DFT results

Formula	Symmetry	Case	Theory	Calculated smallest direct gap [eV]
monoclinic CH$_{5}$NSe$_{2}$	Pc	at 4 GPa	r2SCAN	0.985
LuInSe2	R3m	-	HSE06	2.245
tetragonal PbCuSeF	P4/nmm	-	r2SCAN	1.378
Al2SnSe	I-42d	at 4 GPa	DD-RSH-CAM	1.719